{"formula": "VAg2Au8", "sg": "P-1", "xc": "r2SCAN", "volume [Å³/atom]": 17}
{"formula": "Mg3ZnCl8", "sg": "R-3m", "xc": "r2SCAN+rVV10", "electron mass (in the ab plane) [m_e]": 0.46, "electron mass (along c) [m_e]": 0.69}
{"formula": "CaCo2AsP", "sg": "I4mm", "xc": "r2SCAN", "site moments (Co) [μB]": 0.77}
{"formula": "CrMn2Si6", "sg": "C222", "xc": "r2SCAN", "calculated band gap [eV]": 0.2}
{"formula": "Co5Ni3", "sg": "I-4m2", "xc": "r2SCAN", "wavelength (dip in reflectance) [nm]": 520, "reflectance (dip in reflectance) [%]": 59}
{"formula": "Hf2FeIr9", "sg": "P4/mmm", "xc": "r2SCAN", "volume [Å³/atom]": 15}
{"formula": "Li2GaAlO4", "sg": "Pmn21", "xc": "r2SCAN", "distance to the next valence band [eV]": 0.03}
{"formula": "Ca3Au2Zn2P4", "sg": "P-3m1", "xc": "r2SCAN", "states at the Fermi level [per eV per atom]": 0.065}
{"formula": "CsK2OsBr8", "sg": "P2/m", "xc": "r2SCAN+rVV10", "field gradient Vzz (Cs) [×10²¹ V/m²]": 4.50, "field gradient's asymmetry (Cs)": 0.39, "quadrupole coupling size (Cs) [MHz]": 0.373, "highest NQR line (Cs) [MHz]": 0.079, "field gradient Vzz (K) [×10²¹ V/m²]": -1.19, "field gradient's asymmetry (K)": 0.31}
{"formula": "CsRbAuP", "sg": "P2_1/m", "xc": "r2SCAN+rVV10", "electron density of states mass [m_e]": 0.39, "effective density of conduction states at 300 K [per cm³]": 6e+18, "distance to the next conduction band [eV]": 0.70, "hole mass [m_e]": 1.6, "hole density of states mass [m_e]": 1.5, "effective density of valence states at 300 K [per cm³]": 4.6e+19}
{"formula": "AlWO4", "sg": "C2/m", "xc": "r2SCAN+U", "distance to the next valence band [eV]": 0.72}
{"formula": "FeCoP2", "sg": "P2_1/m", "xc": "r2SCAN", "states at the Fermi level per eV per atom of its element (Fe 3d)": 0.44, "states at the Fermi level per eV per atom of its element (Co 3d)": 0.25, "states at the Fermi level per eV per atom of its element (P 3p)": 0.079}
{"formula": "Li5CrBr4Cl4", "sg": "Cmmm", "xc": "r2SCAN+U", "nearest neighbours (Cr–Cl) [Å]": 2.38, "nearest neighbours (Li–Cl) [Å]": 2.50, "nearest neighbours (Cr–Br) [Å]": 2.52}
{"formula": "Nb6PtAg", "sg": "Pm-3", "xc": "r2SCAN", "interband ε2 (3 eV)": 16, "interband ε2 (5 eV)": 10}
{"formula": "Y4RhGa12", "sg": "Im-3m", "xc": "r2SCAN", "field gradient Vzz (Y) [×10²¹ V/m²]": 3.63, "field gradient's asymmetry (Y)": 0.00, "field gradient Vzz (Rh) [×10²¹ V/m²]": 0.00}
{"formula": "BaAuIn2Sn", "sg": "Imm2", "xc": "r2SCAN", "permittivity at 633 nm (ε1)": -3.0, "permittivity at 633 nm (ε2)": 18}